missing O atom with 2 F atoms added, near the boundary of monoclinic HfO2(001) on amorphous SiO2, defect depth 0.7 Å from interface 1, host m-HfO2 / HSE06 (remark: one site in one model; a metastable level; this method missed its lab check) / E(+1/0) − E_v, m-HfO2: 1.18 eV